formula; symmetry; case; functional; result
Al2Mg2Se3Te2; #164; neutral vacant Se site (4-fold site), 36-atom supercell; PBE0; "theoretical maximum gap around the Fermi energy 2.824 eV; theoretical occupied-unoccupied gap 2.824 eV"
CdMgTe2; #31; (110)-oriented surface, d_slab = 11.9 Å; vdW-DF-cx; theoretical E_g 1.77 eV